DFT results

RPBE run on diffusion of the interstitial Cl along the (11-22) twin boundary in WC-type TaN (remark: not checked against measurements; the defect's lowest form includes an antisite, and might come apart; some host atoms leave their sites in the lowest form) finished: segregation energy relative to the same defect in bulk TaN (negative = favourable) = -8.50 eV